Calculated properties

## (1 0 0) Ga5AsSb4 surface [Imm2], 8.7 Å thick film
DFT-PBE results
surface energy γ: 0.46 J m-2

## AlTaO4 [C2/m]
DFT (LDA) results
E_f: -3.35 eV/atom

## (1 0 0) LaMnAs surface [P4/nmm], 8.0 Å thick film
DFT-PBE results
remark: doubtful: it includes the strain energy of another functional's geometry
surface energy γ: 0.83 J m-2

## (11-20) BeZnO2 surface [P3m1], 7.4 Å thick film
DFT-HSE06 results
computed bandgap energy: 4.13 eV

## (1 1 0) Pb5SeTe4 surface [I4/mmm], 12.8 Å thick film
DFT-PBE results
computed bandgap energy: 0.93 eV

## TiO2-II [Pbcn], (010) surface, 5.4 Å film
SevenNet-0 (machine-learned potential) results
surface energy γ: 0.65 J m-2
experimental value: TiO2 (rutile, P42/mnm): mean surface energy = 2.2 J/m² (anhydrous surface)

## CoFe [Pm-3m]
MACE-MPA-0 (machine-learned potential) results
E_f: -0.06 eV/atom

## (0 1 0) CoNiGe2 surface [Pmc21], 17.8 Å thick film
DFT-PBEsol results
remark: doubtful: it includes the strain energy of another functional's geometry
surface energy γ: 1.99 J m-2